Calculated properties

amorphous SiO₂ with 4.1 OH/nm², reaction O-H* + Ru(acac)2(CO)2 → O-Ru(acac)(CO)2* + Hacac (Ru(acac)2(CO)2 = bis(acetylacetonato)dicarbonylruthenium), 1.45 nm² surface unit cell, gas-phase pressure of 10 Pa
functional: transition-state theory on ωB97M-V//r2SCAN+rVV10
remark: r2SCAN+rVV10 missed its lab check on sticking probabilities; an approximate top, which may be no true saddle; crowded by its periodic images; one patch of a glass that a learned potential made; the product can fall back, so it assumes a further step that takes 1 s; the saddle may be that of another motion; the slab has a lower form
log10 of the site-normalised net rate (s⁻¹) at 150 °C, parallel reactions not considered: -6.2
log10 of the site-normalised net rate (s⁻¹) at 250 °C, parallel reactions not considered: -7.8
log10 of the site-normalised net rate (s⁻¹) at 350 °C, parallel reactions not considered: -6.4
log10 of the site-normalised net rate (s⁻¹) at 450 °C, parallel reactions not considered: -5.3

clean (110) facet of W, reaction Mo(MeCp)(CO)2(NO) → O* + C8H7MoNO2* (Mo(MeCp)(CO)2(NO) = dicarbonyl(methylcyclopentadienyl)(nitrosyl)molybdenum) at a full inhibitor layer of butanethiol (bound by BuSH → C4H9* + S* + ½ H2; 2.7 per nm²), less one molecule per cell,, 1.48 nm² surface unit cell, gas-phase pressure of 10 Pa
functional: transition-state theory on r2SCAN+rVV10
remark: not checked against measurements; an upper limit; other bonds change too; with estimated vibrations
log10 of the site-normalised net rate (s⁻¹) at 150 °C, parallel reactions not considered: 4.2
log10 of the site-normalised net rate (s⁻¹) at 250 °C, parallel reactions not considered: 4.2
log10 of the site-normalised net rate (s⁻¹) at 350 °C, parallel reactions not considered: 4.1

amorphous Si3N4 with 4.3 NH2 and 4.3 NH per nm², reaction N-H* + Ru(cymene)(chd) → N-Ru(cymene)(chd·H)* (Ru(cymene)(chd) = (1,3-cyclohexadiene)(p-cymene)ruthenium) at a full inhibitor layer of acetic acid (bound by AcOH + NH2* → C2H3O2* + NH3; 4.3 per nm²), 1.16 nm² cell, gas at 10 Pa
functional: transition-state theory on optB88-vdW//r2SCAN+rVV10
remark: not checked against measurements; a spectator ligand has slipped on or left its metal; its edge-sharing tetrahedra may be unusually reactive; one patch of a glass that a learned potential made; the product can fall back, so it assumes a further step that takes 1 s; the slab has a lower form; with estimated vibrations
log10 of the site-normalised net rate (s⁻¹) at 150 °C, parallel reactions not considered: -24.1
log10 of the site-normalised net rate (s⁻¹) at 250 °C, parallel reactions not considered: -22.3
log10 of the site-normalised net rate (s⁻¹) at 350 °C, parallel reactions not considered: -21.1

clean (111) facet of Cu, reaction [C4H9S]* + AlMe3 → Me* + [C4H9S]AlMe2 (AlMe3 = trimethylaluminium) at a full inhibitor layer of butanethiol (bound by BuSH → C4H9S* + ½ H2; 6.1 per nm²), less one molecule per cell,, 1.48 nm² surface unit cell, gas-phase pressure of 10 Pa
functional: transition-state theory on r2SCAN+rVV10
remark: not checked against measurements; with estimated vibrations
log10 of the site-normalised net rate (s⁻¹) at 150 °C, parallel reactions not considered: -8.8
log10 of the site-normalised net rate (s⁻¹) at 250 °C, parallel reactions not considered: -7.1
log10 of the site-normalised net rate (s⁻¹) at 350 °C, parallel reactions not considered: -6.0

amorphous HfO₂ with 6.7 OH/nm², reaction OH* + PhSH → SPh* + H2O (PhSH = benzenethiol), 1.19 nm² surface unit cell, gas-phase pressure of 10 Pa
functional: transition-state theory on ωB97M-V//r2SCAN+rVV10
remark: r2SCAN+rVV10 missed its lab check on sticking probabilities; an approximate top, which may be no true saddle; one patch of a glass that a learned potential made; the product can fall back, so it assumes a further step that takes 1 s; with estimated vibrations
log10 of the site-normalised net rate (s⁻¹) at 150 °C, parallel reactions not considered: -3.8
log10 of the site-normalised net rate (s⁻¹) at 250 °C, parallel reactions not considered: -5.1
log10 of the site-normalised net rate (s⁻¹) at 350 °C, parallel reactions not considered: -4.0
log10 of the site-normalised net rate (s⁻¹) at 450 °C, parallel reactions not considered: -3.0

clean (0001) facet of Ru, reaction Ru(chd)(CO)3 → Ru(chd)(CO)2* + CO* (Ru(chd)(CO)3 = tricarbonyl(1,3-cyclohexadiene)ruthenium) at a full inhibitor layer of ethanol (bound by EtOH → C2H5O* + ½ H2; 5.7 per nm²), 1.57 nm² surface unit cell, gas-phase pressure of 10 Pa
functional: transition-state theory on optB88-vdW//r2SCAN+rVV10
remark: not checked against measurements; a spectator ligand has slipped on or left its metal; from a constrained structure, not a true saddle; the inhibitors move aside, over an unknown barrier; the top may be a constrained point on the way into the layer; with estimated vibrations
log10 of the site-normalised net rate (s⁻¹) at 150 °C, parallel reactions not considered: -6.5
log10 of the site-normalised net rate (s⁻¹) at 250 °C, parallel reactions not considered: -5.7
log10 of the site-normalised net rate (s⁻¹) at 350 °C, parallel reactions not considered: -5.1

amorphous Al₂O₃ with 7.2 OH/nm², reaction MoO2Br2 → MoO2Br* + Br* at a full inhibitor layer of bis(dimethylamino)dimethylsilane (bound by SiMe2(NMe2)2 + H* → SiC4H12N* + C2H7N; 1.8 per nm²), less one molecule per cell,, 1.11 nm² surface unit cell, gas-phase pressure of 10 Pa
functional: transition-state theory on rev-vdW-DF2//r2SCAN+rVV10
remark: not checked against measurements; one patch of a glass that a learned potential made; the product can fall back, so it assumes a further step that takes 1 s; the slab has a lower form; with estimated vibrations
log10 of the site-normalised net rate (s⁻¹) at 250 °C, parallel reactions not considered: -7.5
log10 of the site-normalised net rate (s⁻¹) at 400 °C, parallel reactions not considered: -9.0
log10 of the site-normalised net rate (s⁻¹) at 550 °C, parallel reactions not considered: -9.9

bare TiN(100) surface, reaction RuCp2 → C10H9Ru* + H* (by C-H scission, with the H going to the surface's N; RuCp2 = bis(cyclopentadienyl)ruthenium) at a full inhibitor layer of butanethiol (bound by BuSH → C4H9S* + ½ H2; 5.6 per nm²), 1.78 nm² surface unit cell, gas-phase pressure of 10 Pa
functional: transition-state theory on r2SCAN+rVV10
remark: not checked against measurements; from a constrained structure, not a true saddle; the final products' energy is unknown; the inhibitors move aside, over an unknown barrier; the reference layer relaxed to a lower form; with estimated vibrations
log10 of the site-normalised net rate (s⁻¹) at 150 °C, parallel reactions not considered: -73.0
log10 of the site-normalised net rate (s⁻¹) at 250 °C, parallel reactions not considered: -59.0
log10 of the site-normalised net rate (s⁻¹) at 350 °C, parallel reactions not considered: -49.4